Calculated properties

1. a free-standing (101) film of 8 cation layers cut from polar orthorhombic (Pca21) HfO2, polar axis c, at +3% biaxial strain, with 1 × (OH⁻ added on the positive face and H⁺ added on the negative face) per 39 Å² cell: r2SCAN+rVV10 (remark: not checked against measurements) spacing between cation layers 1 and 2 (counted from the polarization's positive face) 1.319 Å, spacing between cation layers 2 and 3 (counted from the polarization's positive face) 1.958 Å, spacing between cation layers 3 and 4 (counted from the polarization's positive face) 1.713 Å, spacing between cation layers 4 and 5 (counted from the polarization's positive face) 1.807 Å, spacing between cation layers 5 and 6 (counted from the polarization's positive face) 1.725 Å, spacing between cation layers 6 and 7 (counted from the polarization's positive face) 1.889 Å